formula  system  method  remark  result
solid CH3BCl5NSi (SMILES CN(B(Cl)Cl)[Si](Cl)(Cl)Cl)  crystalline molecular solid, P21/m symmetry, primitive-cell Z = 2  r2SCAN-D4//rev-vdW-DF2  the same calculation in rev-vdW-DF2 missed its lab check on differences between like compounds; melting and decomposition are ignored  log10 of the 0 °C saturation vapor pressure in Pa 2.3; log10 of the 25 °C saturation vapor pressure in Pa 3.4; log10 of the 50 °C saturation vapor pressure in Pa 4.3; log10 of the 100 °C saturation vapor pressure in Pa 5.7; sublimation point at 1 Torr 270 K
solid Mo2Cl10  molecular crystal, space group C2/m, 3 formula units per primitive cell  r2SCAN+rVV10//rev-vdW-DF2  the same calculation in rev-vdW-DF2 missed its lab check on differences between like compounds; melting and decomposition are ignored; the crystal's vibrations may need more k-points; the crystal's electronic state is unsure  log10 of the 25 °C saturation vapor pressure in Pa -1.1; log10 of the 50 °C saturation vapor pressure in Pa 0.2; log10 of the 100 °C saturation vapor pressure in Pa 2.2; log10 of the 150 °C saturation vapor pressure in Pa 3.7; sublimation point at 1 Torr 372 K
solid Al(PMe3)Cl3  crystalline molecular solid, P21/m symmetry, primitive-cell Z = 2  r2SCAN-D4//rev-vdW-DF2  the same calculation in rev-vdW-DF2 missed its lab check on differences between like compounds; melting and decomposition are ignored; this method overstates metal-organics' vapor pressures, on average over tenfold  log10 of the 25 °C saturation vapor pressure in Pa -0.9; log10 of the 75 °C saturation vapor pressure in Pa 1.5; log10 of the 125 °C saturation vapor pressure in Pa 3.2; log10 of the 175 °C saturation vapor pressure in Pa 4.6; sublimation point at 1 Torr 365 K
solid Zn(tmeda)Cl2  crystalline molecular solid, P21/c symmetry, primitive-cell Z = 4  r2SCAN-D4//rev-vdW-DF2  the same calculation in rev-vdW-DF2 missed its lab check on differences between like compounds; melting and decomposition are ignored; this method overstates metal-organics' vapor pressures, on average over tenfold  log10 of the 25 °C saturation vapor pressure in Pa -4.5; log10 of the 150 °C saturation vapor pressure in Pa 1.4; log10 of the 200 °C saturation vapor pressure in Pa 2.9; log10 of the 250 °C saturation vapor pressure in Pa 4.0; sublimation point at 1 Torr 447 K
SbI3(s)  crystalline molecular solid, R-3 symmetry, primitive-cell Z = 2  PBE0-D4//rev-vdW-DF2  the same calculation in rev-vdW-DF2 missed its lab check on differences between like compounds; melting and decomposition are ignored; the crystal's bond lengths may be wrong, to judge by measurements; the molecule's bonding changes as it leaves the crystal  log10 of the 25 °C saturation vapor pressure in Pa -5.5; log10 of the 200 °C saturation vapor pressure in Pa 1.9; log10 of the 250 °C saturation vapor pressure in Pa 3.0; log10 of the 300 °C saturation vapor pressure in Pa 4.0; sublimation point at 1 Torr 483 K
solid In2(OtBu)6  molecular crystal, space group P-1, 1 formula unit per primitive cell, an ordered model of a disordered crystal  r2SCAN+rVV10//rev-vdW-DF2  the same calculation in rev-vdW-DF2 missed its lab check on differences between like compounds; melting and decomposition are ignored; a very soft mode may overstate the entropy and pressure  log10 of the 25 °C saturation vapor pressure in Pa -6.5; log10 of the 125 °C saturation vapor pressure in Pa 0.0; log10 of the 175 °C saturation vapor pressure in Pa 2.1; log10 of the 225 °C saturation vapor pressure in Pa 3.8; sublimation point at 1 Torr 449 K
solid Al(NH3)Cl3  molecular crystal, space group Pbca, 8 formula units per primitive cell  rev-vdW-DF2  this method missed its lab check on differences between like compounds; melting and decomposition are ignored; this functional's sublimation energies depend on the pseudopotentials  log10 of the 25 °C saturation vapor pressure in Pa -4.1; log10 of the 125 °C saturation vapor pressure in Pa 0.5; log10 of the 175 °C saturation vapor pressure in Pa 2.1; log10 of the 225 °C saturation vapor pressure in Pa 3.3; sublimation point at 1 Torr 450 K
solid Hf(C8H13O3)2(OiPr)2 (C8H13O3 has SMILES CC([O-])=CC(=O)OC(C)(C)C)  crystalline molecular solid, C2/c symmetry, primitive-cell Z = 2  r2SCAN-D4//rev-vdW-DF2  the same calculation in rev-vdW-DF2 missed its lab check on differences between like compounds; melting and decomposition are ignored; this method overstates metal-organics' vapor pressures, on average over tenfold; a very soft mode may overstate the entropy and pressure  log10 of the 25 °C saturation vapor pressure in Pa -1.1; log10 of the 100 °C saturation vapor pressure in Pa 3.0; log10 of the 150 °C saturation vapor pressure in Pa 5.0; log10 of the 200 °C saturation vapor pressure in Pa 6.5; sublimation point at 1 Torr 354 K